Calculated properties

r2SCAN+rVV10 run on InGaS3 (P6_1) finished: net magnetic moment = 0.00 μB per atom
r2SCAN+rVV10 run on La4NiSb5 (P6_3/mmc) (remark: the magnetic order is undecided) finished: largest atomic moment = 0.35 μB, magnetisation = 0.03 T, size of the spin polarisation at Fermi level = 7 %, lead of parallel spins over the best other order = 0.0 meV per magnetic atom
r²SCAN run on TaW2N5 (Pc) finished: formation energy = -0.67 eV per atom
r²SCAN run on YScB2O6 (P-1) finished: calculated band gap = 5.10 eV
r2SCAN+rVV10 run on Zr(HPO4)F2 (Pma2) finished: volume = 11.8 Å³ per atom
r2SCAN+rVV10 run on SnS3 (P2_1/m) finished: volume = 24.4 Å³ per atom
r2SCAN+U+rVV10 run on BiMnF6 (P2_1) finished: volume = 13.0 Å³ per atom
r2SCAN+rVV10 run on ordered SrMg1.5Hg0.5Bi2 (C2/m) finished: calculated least direct gap = 0.10 eV
r²SCAN run on Sc3B (R-3m) (remark: the magnetic order is undecided) finished: net magnetic moment = 0.31 μB per atom
r²SCAN run on La2AlCr2N5 (Cmcm) finished: lead of parallel spins over the best other order = 7 meV per magnetic atom
r²SCAN run on Cs2SrSnI6 (P21/m) finished: net magnetic moment = 0.00 μB per atom
r²SCAN run on Sc2TiPd4SbTe3 (P-42m) finished: formation energy = -0.89 eV per atom